Crystal	Symmetry	Case	Theory	Remark	Result
TaO₂F (tantalum dioxide fluoride)	C2/c, No. 15	-	r2SCAN+U	-	volume per atom 15 Å3/atom
ZnInAsTe	R3m, No. 160	-	r2SCAN+rVV10 with the gap of HSE06, with independent particles	-	k_film(365 nm) 1.28; optical constant n of the film at a wavelength of 365 nm 3.30
Gd3InO6	Ia-3	temperature: 300	Boltzmann equation in PET-OMat, on a structure that the potential relaxed and DFT didn't	without scattering by spins	direction-averaged lattice thermal conductivity at 300 K from the phonon BTE with a machine-learning interatomic potential 6.02 W/m-K; κL along the highest-κL direction (BTE, MLIP, 300 K) 6.02 W/m-K; lattice thermal conductivity along the least conductive direction at 300 K (BTE, machine-learned potential) 6.02 W/m-K; highest-to-lowest directional ratio of lattice thermal conductivity κl at 300 K obtained by solving the BTE with a machine learning potential (MLP) 1.00; orientation-averaged phonon thermal conductivity at 300 K excluding phonon-isotope scattering (BTE with MLIP force constants) 6.04 W/m-K; lattice thermal conductivity κa at 300 K (Boltzmann transport, ML potential) 6.02 W/m-K
Ni3Pt2B2	C2/c	-	r2SCAN	-	total magnetic moment per atom 0.0 Bohr magnetons per atom
Cs₄FeMo₃O₁₂	Cc, No. 9	-	r2SCAN+U	-	total magnetic moment per atom 0.0 Bohr magnetons per atom
LaNb₃O₉	C2/m, No. 12	-	r2SCAN+rVV10	-	enthalpy of formation -3.1 eV per atom
lanthanum zirconium oxide pyrochlore	-	-	DD-r2SCANH with spin-orbit coupling	-	calculated band-gap energy 6.5 eV
TaSBr	F4̄3m, No. 216	-	r2SCAN	-	shear modulus of elasticity 29 GPa; E 74 GPa
ordered Mg₀.₇₅Hg₀.₂₅Te	R3m, No. 160	temperature: 300	r2SCAN+rVV10	-	lattice thermal conductivity along the c axis at 300 K (BTE, r2SCAN) 1.30 W/m-K
ordered Mg₀.₇₅Zn₀.₂₅S	Pmn2₁, No. 31	temperature: 900, bands: hse06, carriers: electrons, doping: 19	strained cells' levels (r2SCAN, without spin-orbit coupling)	-	electron deformation potential 3.8 eV
NiTi₆N₄	Cmcm, No. 63	-	r2SCAN	-	B0 237 GPa
Cu2CdSiTe2Se2	C2	-	r2SCAN with spin-orbit coupling	-	split-off energy Δ0 at the VBM in r²SCAN 0.297 eV; valence-band-edge spin splitting calculated with r²SCAN 6 meV; VBM k-linear spin-splitting strength (r2SCAN+SOC) 0.46 eV Å; proportion of Rashba-type spin texture at the VB edge calculated with r²SCAN 54 %; fraction of the valence-band-edge spin texture along a single axis (r2SCAN) 99 %
ordered Cs₀.₅K₀.₅BH₄	R3̄m, No. 166	-	phonons at Γ and the response to a field (r2SCAN)	-	ε_static as supplied to AMSET 4.7; ħω_po 32 meV
Ba2HfS4	I4/mmm	-	HSE06	-	calculated smallest direct band-gap energy Eg,dir 1.78 eV
(011̄2)-oriented BaHgO₂ surface	R3̄m, No. 166	-	r2SCAN	-	surface formation energy 0.3 J/m²
Y2TiO5	Pnma	-	G0W0@r2SCAN (with r2SCAN's spin-orbit coupling added)	-	calculated G0W0+SOC direct band gap 4.23 eV; calculated energy difference between the lowest direct and fundamental quasiparticle gaps (G₀W₀ including spin–orbit coupling) 0.00 eV